First-principles data

[strained cells' levels (r2SCAN, without spin-orbit coupling)] Hg3AsS4Cl [P63mc], temperature: 300, bands: hse06, carriers: electrons, doping: 19: CBM deformation potential E_def = 3.6 eV
[strained cells' levels (r2SCAN, without spin-orbit coupling)] Ag3TaTe4 [P-43m], temperature: 300, bands: hse06, carriers: electrons, doping: 19: CBM deformation potential E_def = 2.2 eV
[strained cells' levels (r2SCAN, without spin-orbit coupling)] KGaSbH [Pmn21], temperature: 300, bands: hse06, carriers: electrons, doping: 19: CBM deformation potential E_def = 4.7 eV
[strained cells' levels (r2SCAN, without spin-orbit coupling)] ScInSe2 [R-3m], temperature: 600, bands: hse06, carriers: electrons, doping: 19: CBM deformation potential E_def = 1.6 eV
[strained cells' levels (r2SCAN, without spin-orbit coupling)] sulvanite-type copper tantalum selenide, temperature: 300, bands: hse06, carriers: electrons, doping: 19: CBM deformation potential E_def = 2.5 eV
[strained cells' levels (r2SCAN, without spin-orbit coupling)] LiSrP [P63/mmc], temperature: 600, bands: hse06, carriers: electrons, doping: 19: CBM deformation potential E_def = 3.1 eV
[strained cells' levels (r2SCAN, without spin-orbit coupling)] Lu4C3 [I-43d], temperature: 600, bands: hse06, carriers: electrons, doping: 19: CBM deformation potential E_def = 3.2 eV
[strained cells' levels (r2SCAN, without spin-orbit coupling)] LiZn4GaO6 [C222], temperature: 300, bands: hse06, carriers: electrons, doping: 19: CBM deformation potential E_def = 3.1 eV
[strained cells' levels (r2SCAN, without spin-orbit coupling)] LuCuCd2Se4 [P3m1], temperature: 300, bands: hse06, carriers: electrons, doping: 19: CBM deformation potential E_def = 3.9 eV
[r2SCAN] PtI2 [C2/m], temperature: 300, carriers: electrons, doping: 19: CBM deformation potential E_def = 1.0 eV, ε∞ used in AMSET = 6.4